Formula  Space group  Method  Result
BiHf<sub>3</sub>  Cmcm  r2SCAN  interband contribution to ε<sub>2</sub> at 3 eV 17; interband contribution to ε<sub>2</sub> at 5 eV 10
Ca2Au5Zn12  R-3m  r2SCAN  interband contribution to ε<sub>2</sub> at 0.5 eV 141; interband contribution to ε<sub>2</sub> at 0.75 eV 97; interband contribution to ε<sub>2</sub> at 1 eV 57; interband contribution to ε<sub>2</sub> at 1.25 eV 43; interband contribution to ε<sub>2</sub> at 1.5 eV 27; interband contribution to ε<sub>2</sub> at 2 eV 14
Ag<sub>4</sub>As<sub>2</sub>Ca  R-3m  r2SCAN  interband contribution to ε<sub>2</sub> at 3 eV 13; interband contribution to ε<sub>2</sub> at 5 eV 7.0
FeMn<sub>2</sub>Pt  I-4m2  r2SCAN  interband contribution to ε<sub>2</sub> at 3 eV 21; interband contribution to ε<sub>2</sub> at 5 eV 7.7
Bi<sub>2</sub>Ge<sub>3</sub>S<sub>6</sub>  R3m  r2SCAN+rVV10  interband contribution to ε<sub>2</sub> at 0.5 eV 5.8; interband contribution to ε<sub>2</sub> at 0.75 eV 9.7; interband contribution to ε<sub>2</sub> at 1 eV 10; interband contribution to ε<sub>2</sub> at 1.25 eV 6.9; interband contribution to ε<sub>2</sub> at 1.5 eV 13; interband contribution to ε<sub>2</sub> at 2 eV 15
Mg4Au5Ge  P4/mmm  r2SCAN  interband contribution to ε<sub>2</sub> at 0.5 eV 107; interband contribution to ε<sub>2</sub> at 0.75 eV 72; interband contribution to ε<sub>2</sub> at 1 eV 45; interband contribution to ε<sub>2</sub> at 1.25 eV 45; interband contribution to ε<sub>2</sub> at 1.5 eV 35; interband contribution to ε<sub>2</sub> at 2 eV 18
Ge<sub>4</sub>La<sub>2</sub>PdRh  Amm2  r2SCAN  interband contribution to ε<sub>2</sub> at 3 eV 11; interband contribution to ε<sub>2</sub> at 5 eV 9.2
AuBa<sub>2</sub>Pd<sub>3</sub>  R-3m  r2SCAN  interband contribution to ε<sub>2</sub> at 0.5 eV 15; interband contribution to ε<sub>2</sub> at 0.75 eV 12; interband contribution to ε<sub>2</sub> at 1 eV 24; interband contribution to ε<sub>2</sub> at 1.25 eV 26; interband contribution to ε<sub>2</sub> at 1.5 eV 18; interband contribution to ε<sub>2</sub> at 2 eV 17